r2SCAN run on monoclinic (P21/c) ZrO2 with Ge on 12.5% of the cation sites, with the dopants filling adjacent cation planes in turn, normal to the polar phase's a axis, stress-free, Zr28Ge4O64 cell (remark: not checked against measurements) finished: ε∞ (mean) = 4.82
HSE06 on r2SCAN geometries run on amorphous InGaZnO_x (In/Ga/Zn molar ratio 4/1/1), O atom (bonded to 3 In and 1 Ga; 3.48 Å from the defect) at interstitial H (charge +1; as a hydroxyl; nearest metals Zn at 2.5 Å, In at 2.6 Å, Ga at 2.6 Å, In at 2.7 Å and In at 3.0 Å) (remark: such values missed their lab check; a learned potential made the glass) finished: ¹⁷O C_Q = -1.54 MHz
rev-vdW-DF2//r2SCAN+rVV10 run on otherwise clean Si(001)-2×1, reaction H* + H* → H2(g) (recombinative desorption) at facing atoms of two dimer rows (Si-H and Ge-H), 2.36 nm² cell (remark: r2SCAN+rVV10 missed its lab check on barriers; a bare dimer is flat rather than buckled in some state; a spin crossing wasn't calculated; a state with two lone dangling bonds may have a lower, spin-polarized form) finished: activation energy barrier (Ea) = 1.95 eV
rev-vdW-DF2 run on Cu in place of one Pd atom in the top plane of the Pd(100) surface (remark: this method missed its lab check on pure metals) finished: E_f(Cu_Pd) with respect to solid Cu and Pd = -0.17 eV, segregation energy ΔE_seg referenced to a like site 3.9 Å beneath the surface (negative values favour this site) = 0.08 eV